Crystal; Symmetry; System; Theory; Remark; Work function [eV]
Mg2NiSi; P63/mmc; (10-10) surface, 3.5 Å film; HSE12s; doubtful; 2.63
tetragonal Mo-Co-Al compound MoCo3Al2 (110); No. 123; 9.7 Å thick film; r²SCAN-L; -; 4.64
Sc5RuAu4; P4/mmm; (110) surface, 9.3 Å film; r²SCAN+SOC; -; 3.73
cubic iridium nickel silicide (IrNiSi); No. 216; (110) surface plane, 7.7 Å thick film; HSE06; -; 5.13
Nb2W; -; (001) film, about 10 Å thick, with Ta for the outermost Nb; LDA; -; 4.31
Ba2Ag2Sn; C2/c; (010) surface, 12.6 Å film; r²SCAN+D3(BJ); doubtful; 2.70
La3V2N6; I4/mmm; (101) surface, 3.8 Å film; r2SCAN; -; 2.41
trigonal Co-Ag compound CoAg (10-10); No. 164; 4.7 Å thick film; r2SCAN; -; 4.51
rhombohedral Ag-Cu compound Ag6Cu (11-20); No. 148; 11.2 Å thick film; LDA; -; 4.44
monoclinic Fe-Pt-Pd compound Fe2Pt2Pd5 (010); No. 12; 5.7 Å thick film; r2SCAN; -; 4.83
Na2PdSe2; Cmc21; (100) surface, 5.5 Å film; PBEsol; -; 4.04
cubic Y-Zr-Zn compound YZrZn2 (110); No. 225; 9.6 Å thick film; PBEsol; -; 3.76
tetragonal samarium nickel silicide (SmNi2Si2); No. 139; (100) surface plane, 4.0 Å thick film; PBEsol; -; 3.91
hexagonal hafnium zinc carbide (Hf2ZnC); No. 194; (10-10) surface plane, 5.6 Å thick film; r2SCAN; -; 3.80
trigonal Ru-Cu-Al compound Ru3CuAl2 (10-10); No. 164; 14.5 Å thick film; r²SCAN+D3(BJ)-ATM; -; 4.69
rhombohedral NiTeS2 (11-20); No. 166; 5.1 Å thick film; PBEsol; -; 5.00